Simulation summary

triclinic C15H14BrNO (space group P-1); r²SCAN+rVV10 shifted to the HSE06 gap; refractive index at long wavelengths 1.78; electronic permittivity 3.18; refractive index at 589 nm 1.83; birefringence at long wavelengths 0.169; birefringence at 589 nm 0.191; Abbe number 25
monoclinic CeRb2Br4F2 (space group C2/m); hybrid DFT (HSE06); theoretical least direct gap 2.40 eV; theoretical band gap with spin-orbit coupling 2.29 eV
TiNbGa6 (space group P4/mmm); DFT (r2SCAN); mean interband ε2 from 800 to 2500 nm 21
Pt3Si (space group P4/mbm); DFT (r2SCAN); unscreened plasma energy of free electrons 1.98 eV; least unscreened plasma energy over polarisations 1.87 eV; lowest plasmon 18.86 eV; sunlight absorbed by an opaque piece 42 %; daylight through a 10 nm film 19 %; width of hyperbolic range 0.00 eV